Simulation summary

r2SCAN run on Nb8NiBeSi2 (space group P422, No. 89) finished: theoretical band gap = 0.0 eV
r²SCAN+D4 run on CdI2-type silicon disulfide finished: interlayer sliding barrier = 1.36 meV Å⁻², interlayer sliding barrier (at the harder gap if there are two) = 1.36 meV Å⁻²
r²SCAN+rVV10 run on Nb2MoO6(SO4)2 (space group P-1, No. 2) finished: total magnetic moment per atom = 0.0 μB/atom
r2SCAN run on Ti2Ga2O (space group P6_3/mmc, No. 194) finished: average volume per atom = 14 Å³/atom